[r2SCAN with HSE06 band edges + a hydrogenic model with r2SCAN's band mass] Al8SbAs7 in F-43m, C on Sb's site, an ordered alloy (remark: this method missed its lab check): trap level Et − Ev (0/-1) = 0.08 eV, trap depth Ec − Et (0/-1) = 1.57 eV
[r2SCAN+rVV10] a vacancy of Mo beside O on Se's site in free-standing monolayer 2H-MoSe2 (remark: not checked against measurements): E_bind (isolated defects minus complex) for neutral pair from neutral constituents = 0.34 eV
[rev-vdW-DF2] O-capped TiN(111), 1 ML O at next-layer N sites, H on one O in three, band of the O-H stretch of OH bonded to three Ti (one mode per cell) at the reacting site before the step O-H* + SiMe3(NMe2) → O-SiMe3* + HNMe2, computational cell 0.9 nm² in area (remark: an idealized termination): mean bond distance of the stretching bonds = 0.974 Å
[LDA on r2SCAN+rVV10 geometries] a free-standing (111) film of 5 cation layers cut from non-polar orthorhombic (Pbcn) ZrO2, indexed on a 5.0 × 5.6 × 5.2 Å cell, with 1 HF taken up on each face per 48 Å² cell (remark: not checked against measurements; the Pbcn crystal isn't quite a minimum; it may have no barrier to the lower form; only metastable): surface energy per unit area (mean of both faces, relative to the crystal and free HF at 0 K) = 0.51 J/m2
[r2SCAN with a full core hole] amorphous GaZnO_x (Ga/Zn = 1/1), O atom (neighbours Ga at 1.86 Å (which has 4 O), Ga at 1.86 Å (5 O), Zn at 2.21 Å (4 O), Zn at 2.27 Å (5 O); 2.61 Å from the defect) at an O vacancy (charge +2; the missing O was bonded to 2 Ga and 1 Zn; nearest metals Zn at 1.5 Å, Ga at 2.1 Å, Ga at 2.9 Å, Zn at 3.1 Å and Ga at 3.3 Å), broadening of 1 eV, energy axis shifted so the ZnO peak matches experiment (remark: not checked against measurements; a learned potential made the glass; includes a lasting rearrangement of the glass): O K-edge absorption intensity at the top of peak 1 of 3 (as a cross section) = 1.24 Mb, O K-edge XANES peak height (absolute cross section, 2nd of 3 peaks) = 0.78 Mb, O K-edge absorption cross section at the 3rd of 3 peaks = 0.39 Mb
[r2SCAN] amorphous 10:1:1 indium-gallium-zinc oxide, O atom (neighbours In at 2.04 Å (which has 5 O), In at 2.11 Å (5 O), In at 2.14 Å (5 O); 2.62 Å from the defect) at an O vacancy (charge +2; the missing O was bonded to 4 In; nearest metals In at 2.1 Å, In at 2.4 Å, In at 2.4 Å, In at 2.7 Å and In at 3.6 Å) (remark: not checked against measurements; a learned potential made the glass; without the cell's charged background, about 0.2 eV higher per unit of positive charge; with the core hole its sign may differ): initial-state O 1s binding energy relative to the average for oxygen in the defect-free film = -0.16 eV, initial-state O 1s core-level binding energy shift relative to the same atom in the defect-free structure = 0.51 eV
[PBEsol on rescaled r2SCAN geometries] copper dialuminide in I4/mcm, freestanding (101) thin film (t = 1.12 nm), 18-atomic-layer slab, both surfaces Al-terminated, unrelaxed spacing of 0.34 Å to the subsurface Cu layer, ordered F adlayer (4.3 atoms/nm²) on the top surface, T = 300 K, transport along [010] (remark: not checked against measurements): width-normalized ballistic conductance = 7.35 G₀/nm, G_ballistic/A = 0.506 ×10¹⁵ S/m², ballistic conductance per area normalized to the bulk value = 0.530, ratio of electrical conductivity to that of the bulk for a common constant relaxation time = 0.316
[PBEsol ΔSCF on r2SCAN+rVV10 geometries] clean (110)-oriented RuAl surface, C atom (bonded to H and 2 C, and to Al and Ru of the surface; one of 2 alike) of intact adsorbed (benzene)(1,3-cyclohexadiene)ruthenium, adsorption density 1.00 nm⁻² (remark: not checked against measurements; partly dissociated, with a bond stretched by over 18%; at best metastable, as a reacted form is lower): core-level C 1s binding-energy shift (relative to C bonded to H, 2 C and Ru in gaseous Ru(C6H6)(chd), a mean over 6 such atoms, after adding the adsorbate-free surface's work function) = -0.95 eV